Calculated properties

Compound  Case  Method  Result
monoclinic HfO2  (Al_Hf–W_Hf) defect complex, charge 0, spin 1/2, about C1 symmetry, nucleus: Hf with 7 O at 2.02 to 2.24 Å, 3.38 Å from the atom with the most spin  DFT-HSE06  Voronoi spin population of the atom 0.006 electrons; atomic s spin population ρ_s (PAW sphere) 0.001 electrons; N_p↑ − N_p↓ in the atom's PAW sphere 0.001 electrons; d-projected spin magnetization within the atom's PAW sphere 0.004 electrons
4H-SiC  (Mg_Si–F_i) defect complex, 4H polytype, charge 0, spin 1/2, on the quasi-cubic site of Si, about Cs symmetry, nucleus: Si with 4 C at 1.85 to 1.90 Å, 1.85 Å from the atom with the most spin, mean of 2 alike  PBEsol on HSE06 geometries  Voronoi spin population of the atom 0.004 electrons